Calculated properties

reaction Ir(MeCp)(cod)* → Ir(cyclo[CCH2CH2CHCHCH2CH2CH])(MeCp)* + H* on Ir(111) precovered with 3.7 NH per nm², 1.61 nm² cell, cod: 1,5-cyclooctadiene by harmonic transition-state theory on RPBE//rev-vdW-DF2 (remark: the layer has a lower arrangement that the search missed; the search may have missed a lower arrangement of the layer; may be too fast, as any rise to the separated fragments isn't counted; the reactant is unbound in this method, so this means little) => log10(k1/s⁻¹), forward step, T = 200 °C -3.4, log10(k1/s⁻¹), forward step, T = 300 °C -0.6, log10(k1/s⁻¹), forward step, T = 400 °C 1.4
reaction Me-amd* → CH3CNCH3* + CH3N* on Al-terminated Ni2Al3(10-11), Me-amd: N,N'-dimethylacetamidinate by harmonic transition-state theory on rev-vdW-DF2 (remark: this method missed its lab check on barriers) => log10(k1/s⁻¹), forward step, T = 200 °C 6.9, log10(k1/s⁻¹), forward step, T = 300 °C 7.8, log10(k1/s⁻¹), forward step, T = 400 °C 8.5, log₁₀(k_−1/s⁻¹), reverse step, per site with θ = 1 for each reacting adsorbate, T = 300 °C 3.0
bond cleavage in adsorbed SiFI3 yielding SiFI2* + I* on the Mo/Si termination of tetragonal MoSi2(110) by harmonic transition-state theory on RPBE//rev-vdW-DF2 (remark: it probably has a faster way to split) => log10(k1/s⁻¹), forward step, T = 200 °C 9.6, log10(k1/s⁻¹), forward step, T = 300 °C 10.1, log10(k1/s⁻¹), forward step, T = 400 °C 10.5, log₁₀(k_−1/s⁻¹), reverse step, per site with θ = 1 for each reacting adsorbate, T = 300 °C 3.3, log10 γ at 300 °C, γ = reaction probability per gas-surface collision 0.0
elementary step *CH3OH → *CH2OH + *H on Ru(0001) in the presence of 1.9 adsorbed MeCp per nm², surface cell area 1.59 nm² by harmonic transition-state theory on optB88-vdW//rev-vdW-DF2 (remark: the same calculation in rev-vdW-DF2 missed its lab check on clean surfaces' barriers) => log10(k1/s⁻¹), forward step, T = 200 °C 5.4, log10(k1/s⁻¹), forward step, T = 300 °C 6.5, log10(k1/s⁻¹), forward step, T = 400 °C 7.3, log₁₀(k_−1/s⁻¹), reverse step, per site with θ = 1 for each reacting adsorbate, T = 300 °C 4.5